formula, space group, system, functional, remark, result
AlO, Imm2, -, HSE06 hybrid DFT, -, computed bandgap energy 3.1 eV
TiSn3S7Se, R3m, uniaxial strain ∥ [0001]: -2%, DFT (PBEsol), -, energy difference ΔE with respect to the unstrained lattice 2.303 meV atom⁻¹; uniaxial stress (tension positive) -1.556 GPa
ZrSn2Se6, P-31c, -, r²SCAN+D3(BJ), -, "density ρ 5.591 g/cc; nearest-neighbor distance averaged over all atoms 2.710 Å; a-axis length 6.633 Å; unit-cell edge length c 12.51 Å; ⟨d_NN⟩ (Se site, 3-fold coordination) 2.714 Å"
BaPd2Ga, R-3m, -, r2SCAN meta-GGA, -, density of states N(E) averaged over approximately E_F ± 0.2 eV 0.457 states/eV per atom; average Fermi velocity 5.409 10⁵ m/s
Ta3Re4Si, Pmmm, on the lattice of V3Re4Si, MVS, -, computed bandgap energy 0.0 eV
FeSnPb, Ima2, spins ferromagnetic, BLYP, doubtful: it includes the strain energy of another functional's geometry, formation energy per atom 0.3 eV/atom
Sb3Cl14Br, I4/m, -, HSE06 hybrid DFT, -, computed bandgap energy 1.3 eV
Ba2FePbS6, P4/mmm, -, SCAN, -, density of states N(E) averaged over approximately E_F ± 0.2 eV 0.512 states/eV per atom; near-E_F spin polarization -23.73 %; largest atomic spin magnetic moment 3.159 μB
La4PdPtN4, Cmmm, -, DFT (PBEsol), -, formation energy per atom -1.3 eV/atom
Ba3Mn2S6, I4/mmm, ferromagnetic order, BEEF-vdW, -, total magnetic moment per atom 0.7 μB per atom
ZnCu7, Fm-3m, -, HSE06 hybrid DFT, -, density of states N(E) averaged over approximately E_F ± 0.2 eV 0.225 states/eV per atom
Al6Si5, R-3c, uniaxial strain ∥ [0001]: -1%, GW (G₀W₀@HSE06), -, computed minimum direct energy gap 1.303 eV
Fe2Pt2CuNi2, C2/m, -, DFT (PBEsol), -, density ρ 13.21 g/cc; nearest-neighbor distance averaged over all atoms 2.550 Å; a-axis length 8.231 Å; lattice constant b 3.617 Å; unit-cell edge length c 5.818 Å; lattice angle β of the conventional cell 97.79 deg
HgMg5Se4Te2, P3m1, -, r2SCAN meta-GGA, -, formation energy per atom -1.1 eV/atom
WCo2Zn, P4/mmm, -1.6% isotropic strain within the (001) plane, SevenNet-l3i5 (machine-learned potential), doubtful: it relaxed to a cell whose proportions differ from the given one's by over 8%, energy difference ΔE with respect to the unstrained lattice 8.338 meV atom⁻¹; average in-plane stress (tensile positive) -6.970 GPa
MnFe3Ni8, Fmmm, -, MACE-MPA-0 (machine-learned potential), -, compression modulus 186 GPa